First-principles data

According to rSCAN, the Se_Br defect in hexagonal RbPb₂PBr₂ in P-6m2, #187 (25% Se substitution) (remark: doubtful) has a cell spin magnetic moment of 0.184 Bohr magnetons and a largest local spin magnetic moment μ_spin of 0.037 Bohr magnetons.

According to WC, the neutral V_Ga defect in rhombohedral GaAlP₂ in R3m, #160 (supercell of 28 atoms) (remark: doubtful: the moment doesn't fit the electron count, so bands are partly filled on this k-mesh) has a cell spin magnetic moment of 1.172 Bohr magnetons and a largest local spin magnetic moment μ_spin of 0.155 Bohr magnetons.

According to DFT-PBEsol, the Ru_Co defect in cubic MoCoSi in F-43m, #216 (25% Ru substitution) has a cell spin magnetic moment of 0.000 Bohr magnetons and a largest local spin magnetic moment μ_spin of 0.000 Bohr magnetons.

According to DFT-PBE, the neutral V_Al defect (site 3 of 3) in monoclinic Ga₄Al₃Sb₇ in Cm, #8 (supercell of 42 atoms) has a cell spin magnetic moment of 0.997 Bohr magnetons and a largest local spin magnetic moment μ_spin of 0.199 Bohr magnetons.

According to vdW-DF-cx, the F_O defect (next to 1 Hf) in orthorhombic Pb₂HfTiO₆ in Pmm2, #25 (8.33% F substitution) has a cell spin magnetic moment of 0.917 Bohr magnetons and a largest local spin magnetic moment μ_spin of 0.406 Bohr magnetons.

According to DFT-PBE, the Ti_In defect (site 4 of 4) in monoclinic In₄AlP₅ in Cm, #8 (1-in-12 replacement) (remark: doubtful) has a cell spin magnetic moment of 1.001 Bohr magnetons and a largest local spin magnetic moment μ_spin of 0.698 Bohr magnetons.

According to PBE+D3(BJ), the N_O defect (1-fold site) in orthorhombic vanadium pentoxide in Pmmn, #59 (5% N substitution) has a cell spin magnetic moment of 1 Bohr magnetons and a largest local spin magnetic moment μ_spin of 0.470 Bohr magnetons.

At the DFT-HSE06 level, the Sc_Zr defect in cubic cobalt hexafluorozirconate (1-in-4 replacement) shows a cell spin magnetic moment of 13 Bohr magnetons and a largest local spin magnetic moment μ_spin of 2.913 Bohr magnetons.

At the rev-vdW-DF2 level, the Ga_Sn defect in cotunnite-type stannous chloride in Pnma, #62 (1-in-8 replacement) shows a cell spin magnetic moment of 0.999 Bohr magnetons and a largest local spin magnetic moment μ_spin of 0.380 Bohr magnetons.

At the PBE+D4 level, the neutral Cuᵢ defect in α-cristobalite silica (supercell of 24 atoms) shows a cell spin magnetic moment of 0.941 Bohr magnetons and a largest local spin magnetic moment μ_spin of 0.859 Bohr magnetons.

At the DFT-PBE level, the neutral V_Zr defect (4-fold site) in tetragonal HfZr₂TiO₈ in I-4, #82 (supercell of 24 atoms) shows a cell spin magnetic moment of 4 Bohr magnetons and a largest local spin magnetic moment μ_spin of 0.472 Bohr magnetons.

At the DFT-PBEsol level, the neutral Ga_Se defect in a sheet of gallium selenide (supercell of 32 atoms) shows a cell spin magnetic moment of 1 Bohr magnetons and a largest local spin magnetic moment μ_spin of 0.109 Bohr magnetons.

According to DFT (LDA), the Sb_S defect in tetragonal RbLiS in P4/nmm, #129 (1-in-8 replacement) has a cell spin magnetic moment of 1 Bohr magnetons and a largest local spin magnetic moment μ_spin of 0.249 Bohr magnetons.

At the DFT-r2SCAN level, the neutral V_C defect in hexagonal ScAlCO in P6₃mc, #186 (supercell of 32 atoms) (remark: doubtful) shows a cell spin magnetic moment of 0.256 Bohr magnetons and a largest local spin magnetic moment μ_spin of 0.048 Bohr magnetons.

According to DFT-PBEsol, the F_O defect (next to 2 W) in orthorhombic tungsten trioxide in Cmcm, #63 (8.33% F substitution) (remark: doubtful) has a cell spin magnetic moment of 0.022 Bohr magnetons and a largest local spin magnetic moment μ_spin of 0.005 Bohr magnetons.

At the DFT (LDA) level, the Sb_Sn defect in orthorhombic HfSnO₄ in Cmmm, #65 (+3% biaxial strain in the (001) plane ({001} in the parent tetragonal cell), 1/4 doping) (remark: doubtful) shows a cell spin magnetic moment of 0.000 Bohr magnetons and a largest local spin magnetic moment μ_spin of 0.000 Bohr magnetons.